Calculated properties

- Ga2AlAsSb2 [Imm2, #44], neutral antimony-on-aluminum antisite defect, vs. pure elements, 30 atoms/cell: DFT (PBEsol) (remark: doubtful) formation energy 1.5 eV
- MgCd2ZnS2O2 [Amm2, #38], neutral cadmium monovacancy, vs. pure elements, 32 atoms/cell: PET-OMat-S (machine-learned potential) formation energy 4.4 eV
- Sn3SiGe4 [Cm], neutral Sn-on-Si antisite, 32-atom cell, from the pure elements: r2SCAN meta-GGA formation energy 0.1 eV
- Hf4N3 [R3m, #160], neutral nitrogen monovacancy (site 1 of 3), Hf-rich environment, 28 atoms per supercell: DFT (PBE) (remark: doubtful: it includes the strain energy of another functional's geometry) formation energy 0.0 eV
- Ba2ZrTiO6 [Fm-3m, #225], neutral titanium monovacancy, vs. pure elements, 40 atoms/cell: DFT (PBE) formation energy 14.9 eV
- GaBAsSb [R3m, #160], neutral native gallium interstitial, vs. pure elements, 28 atoms/cell: MACE-MPA-0 (machine-learned potential) formation energy 1.5 eV
- tetradymite-type Sb2SeTe2 [R-3m, #166], neutral tellurium-on-selenium antisite defect, +2% biaxial (0001) strain, 35-atom supercell, elemental reference states: PET-OMat-S+D3(BJ) (machine-learned potential) formation energy 0.4 eV
- Zn2SeS [P-4m2, #115], neutral sulfur-on-selenium antisite defect, vs. pure elements, 32 atoms/cell: DFT-LDA formation energy -0.5 eV
- W2Mo2SSe7 [Cm, #8], neutral interstitial lithium atom, vs. pure elements, 24 atoms/cell: DFT-LDA (remark: doubtful: it includes the strain energy of another functional's geometry) formation energy -0.5 eV
- Ga2SeS, neutral gallium monovacancy (next to 1 Ga and 3 Se) in a sheet, vs. pure elements, 36 atoms/cell: DFT (PBEsol) formation energy 2.3 eV
- AlGaN2 [P3m1], neutral H interstitial, 36-atom cell, from the pure elements: DFT-LDA formation energy 3.1 eV
- Hf3ZrO8 [I-42m], neutral Hf vacancy (site 2 of 2), 24-atom cell, from the pure elements: SevenNet-0 (machine-learned potential) formation energy 15.7 eV